{"compound": "perovskite SrTiO₃:Hf (7 Hf_Ti per 8 f.u.)", "system": "one SQS supercell relaxed to zero stress, P1̄ symmetry, a_pc ≤ b_pc ≤ c_pc, monodomain, fixed-strain response at T = 0 K", "method": "DFT (LDA)", "remark": "not checked against measurements; omits the quantum motion that keeps real SrTiO3 non-polar", "permittivity between fields of ±1 MV/cm (along b)": 42.3, "polarization induced by 1 MV/cm (along b) [μC/cm²]": 3.65, "energy density stored at 1 MV/cm (along b) [J/cm³]": 1.80}
{"compound": "rutile TiO2 with 2 Y for Ti and 1 O vacancy in 16 formula units", "system": "lowest arrangement found, stress-free, space group P1, the ideal rutile cell's axes a ≤ b, single domain at 0 K and fixed strain", "method": "r2SCAN+rVV10 with PBEsol's Born charges and ε∞", "remark": "this method missed its lab check; the rutile cell is partly reconstructed; the rutile cell can't hold a distortion that may lower it; the field probably drives it into or near another form; the cell is polar, so this may be a frozen ferroelectric's response; undoped rutile TiO2 comes out much too soft", "permittivity between fields of ±1 MV/cm (along c)": 195, "polarization induced by 1 MV/cm (along c, in the stiffer sense) [μC/cm²]": 9.54, "energy density stored at 1 MV/cm (along c, in the stiffer sense) [J/cm³]": 4.56, "polarization induced by 1 MV/cm (along c, in the softer sense) [μC/cm²]": 24.89, "energy density stored at 1 MV/cm (along c, in the softer sense) [J/cm³]": 12.99}
{"compound": "8-formula-unit anatase TiO₂ cell containing 2 substitutional Sc_Ti and 2 interstitial H_i", "system": "lowest-energy configuration found, relaxed to zero stress, space group P1̄, parent anatase axes with a ≤ b, single domain at 0 K and constant strain", "method": "DFT (PBEsol)", "remark": "the same calculation in r2SCAN+rVV10 missed its lab check", "permittivity between fields of ±1 MV/cm (along a)": 50.3, "polarization induced by 1 MV/cm (along a) [μC/cm²]": 4.37, "energy density stored at 1 MV/cm (along a) [J/cm³]": 2.17}
{"compound": "rutile-structured TiO₂ with 2 yttrium substituted for titanium and 1 missing oxygen atom per 8 formula units", "system": "+2% biaxially strained (110) film, most stable arrangement identified, orthorhombic Imm2, axes as in ideal rutile, taking a ≤ b, single-domain state at constant strain and 0 K", "method": "r2SCAN+rVV10 with PBEsol's Born charges and ε∞", "remark": "this method missed its lab check; for one orientation of the dopants; undoped rutile TiO2 comes out much too soft", "permittivity between fields of ±1 MV/cm (normal to the film)": 13.9, "polarization induced by 1 MV/cm (normal to the film, in the stiffer sense) [μC/cm²]": 1.14, "energy density stored at 1 MV/cm (normal to the film, in the stiffer sense) [J/cm³]": 0.58}
{"compound": "perovskite SrTiO₃:Ba (3 Ba_Sr per 8 f.u.)", "system": "one quasi-random cell, stress-free, space group Cm, pseudocubic axes a ≤ b ≤ c, single domain at 0 K and fixed strain", "method": "DFT (LDA)", "remark": "the same calculation in r2SCAN+rVV10 missed its lab check; seems to include a switch that may be irreversible; the cell is polar, so this may be a frozen ferroelectric's response; omits the quantum motion that keeps real SrTiO3 non-polar", "permittivity between fields of ±1 MV/cm (along a)": 240, "polarization induced by 1 MV/cm (along a, in the stiffer sense) [μC/cm²]": 11.65, "energy density stored at 1 MV/cm (along a, in the stiffer sense) [J/cm³]": 4.52, "polarization induced by 1 MV/cm (along a, in the softer sense) [μC/cm²]": 30.62, "energy density stored at 1 MV/cm (along a, in the softer sense) [J/cm³]": 5.51}
{"compound": "Sr₃Ti₂O₇ member of the Ruddlesden-Popper homologous series", "system": "(001)-oriented film under -0.5% biaxial strain, space group I4/mmm, axes of the ideal Ruddlesden-Popper cell with a ≤ b, single domain, 0 K, constant strain", "method": "DFT (LDA)", "remark": "the same calculation in r2SCAN+rVV10 missed its lab check", "permittivity between fields of ±1 MV/cm (normal to the film)": 28.3, "polarization induced by 1 MV/cm (normal to the film) [μC/cm²]": 2.42, "energy density stored at 1 MV/cm (normal to the film) [J/cm³]": 1.21}
{"compound": "rutile-type TiO₂ with 4 Ga and 4 Sb substituted on the Ti sublattice per 8-formula-unit cell", "system": "lowest arrangement found, stress-free, space group P-421m, the ideal rutile cell's axes a ≤ b, single domain at 0 K and fixed strain", "method": "r2SCAN+rVV10 with PBEsol's Born charges and ε∞", "remark": "this method missed its lab check; undoped rutile TiO2 comes out much too soft", "permittivity between fields of ±1 MV/cm (along b)": 13.0, "polarization induced by 1 MV/cm (along b) [μC/cm²]": 1.07, "energy density stored at 1 MV/cm (along b) [J/cm³]": 0.53}
{"compound": "TiO₂ in the rutile structure with Sn occupying 1 of the Ti sites in 8 formula units", "system": "(110) film at +2% biaxial strain, space group Cm, the ideal rutile cell's axes a ≤ b, single domain at 0 K and fixed strain", "method": "DFT (LDA)", "remark": "the same calculation in r2SCAN+rVV10 missed its lab check; the cell is polar, so this may be a frozen ferroelectric's response; undoped rutile TiO2 comes out much too soft", "permittivity between fields of ±1 MV/cm (normal to the film)": 84.4, "polarization induced by 1 MV/cm (normal to the film) [μC/cm²]": 7.39, "energy density stored at 1 MV/cm (normal to the film) [J/cm³]": 3.61}
{"compound": "rutile-structured TiO₂", "system": "(110) film strained 50% of the way to the lattice of RuO2, space group Cmm2, the ideal rutile cell's axes a ≤ b, single domain at 0 K and fixed strain", "method": "DFT (LDA)", "remark": "the same calculation in r2SCAN+rVV10 missed its lab check; functionals disagree on how polar it is; the cell is polar, so this may be a frozen ferroelectric's response; undoped rutile TiO2 comes out much too soft", "permittivity between fields of ±1 MV/cm (normal to the film)": 244, "polarization induced by 1 MV/cm (normal to the film) [μC/cm²]": 21.55, "energy density stored at 1 MV/cm (normal to the film) [J/cm³]": 8.18}
{"compound": "perovskite phase of BaZrO₃", "system": "(001) film at +2% biaxial strain, space group Fmmm, pseudocubic axes a ≤ b, single domain at 0 K and fixed strain", "method": "DFT (LDA)", "remark": "not checked against measurements; its symmetry isn't settled", "permittivity between fields of ±1 MV/cm (normal to the film)": 40.6, "polarization induced by 1 MV/cm (normal to the film) [μC/cm²]": 3.50, "energy density stored at 1 MV/cm (normal to the film) [J/cm³]": 1.74}
{"compound": "8-formula-unit anatase TiO₂ cell containing 2 substitutional La_Ti and 2 interstitial Li_i", "system": "lowest-energy configuration found, relaxed to zero stress, space group P1̄, parent anatase axes with a ≤ b, single domain at 0 K and constant strain", "method": "DFT (LDA)", "remark": "the same calculation in r2SCAN+rVV10 missed its lab check; the anatase cell is partly reconstructed", "permittivity between fields of ±1 MV/cm (along a)": 53.2, "polarization induced by 1 MV/cm (along a) [μC/cm²]": 4.62, "energy density stored at 1 MV/cm (along a) [J/cm³]": 2.31}
{"compound": "rutile-structured TiO₂", "system": "(110) film at -3% biaxial strain, space group Imma, the ideal rutile cell's axes a ≤ b, single domain at 0 K and fixed strain", "method": "r2SCAN+rVV10 with PBEsol's Born charges and ε∞", "remark": "this method missed its lab check; functionals give different space groups; undoped rutile TiO2 comes out much too soft", "permittivity between fields of ±1 MV/cm (normal to the film)": 78.1, "polarization induced by 1 MV/cm (normal to the film) [μC/cm²]": 6.83, "energy density stored at 1 MV/cm (normal to the film) [J/cm³]": 3.45}
{"compound": "rutile TiO₂/SnO₂ (110) superlattice", "system": "alternating 2 and 2 cation planes, relaxed to zero stress, space group P1̄, ideal rutile axes with a ≤ b, single-domain response at constant strain and 0 K", "method": "DFT (LDA)", "remark": "the same calculation in r2SCAN+rVV10 missed its lab check; undoped rutile TiO2 comes out much too soft", "permittivity between fields of ±1 MV/cm (normal to the layers)": 23.5, "polarization induced by 1 MV/cm (normal to the layers) [μC/cm²]": 1.99, "energy density stored at 1 MV/cm (normal to the layers) [J/cm³]": 0.99}
{"compound": "anatase TiO2 with 2 Sc for Ti and 1 O vacancy in 24 formula units", "system": "lowest arrangement found, stress-free, space group Pmm2, the ideal anatase cell's axes a ≤ b, single domain at 0 K and fixed strain", "method": "r2SCAN+rVV10 with PBEsol's Born charges and ε∞", "remark": "this method missed its lab check", "permittivity between fields of ±1 MV/cm (along a)": 58.4, "polarization induced by 1 MV/cm (along a) [μC/cm²]": 5.09, "energy density stored at 1 MV/cm (along a) [J/cm³]": 2.49}
{"compound": "16-formula-unit anatase TiO₂ cell containing 1 substitutional Al_Ti and 1 interstitial H_i", "system": "lowest-energy configuration in the search, zero-stress geometry, symmetry P1, a ≤ b along the parent anatase axes, single-domain crystal at constant strain, 0 K", "method": "DFT (LDA)", "remark": "the same calculation in r2SCAN+rVV10 missed its lab check", "permittivity between fields of ±1 MV/cm (along b)": 47.2, "polarization induced by 1 MV/cm (along b) [μC/cm²]": 4.09, "energy density stored at 1 MV/cm (along b) [J/cm³]": 2.03}
{"compound": "perovskite BaTiO₃:Sn (1 Sn_Ti per 8 f.u.)", "system": "monodomain R3m crystal, stress-free lattice, a ≤ b ≤ c in the pseudocubic frame, fixed-strain values at 0 K", "method": "DFT (LDA)", "remark": "the same calculation in r2SCAN+rVV10 missed its lab check; seems to include a switch that may be irreversible; the cell is polar, so this may be a frozen ferroelectric's response", "permittivity between fields of ±1 MV/cm (along c)": 218, "polarization induced by 1 MV/cm (along c, in the stiffer sense) [μC/cm²]": 4.30, "energy density stored at 1 MV/cm (along c, in the stiffer sense) [J/cm³]": 2.01, "polarization induced by 1 MV/cm (along c, in the softer sense) [μC/cm²]": 34.07, "energy density stored at 1 MV/cm (along c, in the softer sense) [J/cm³]": 2.72}